Computed values

PbY3C (Pm-3m, cubic), substitutional Bi impurity at the Pb site, 1-in-8 replacement by r²SCAN+SOC → substitution energy 0.25 eV
In2IrLa (Cmcm, orthorhombic), (010) surface, 15.3 Å thick film by HSE06 (remark: doubtful: it includes the strain energy of another functional's geometry) → E_surf 0.92 J m-2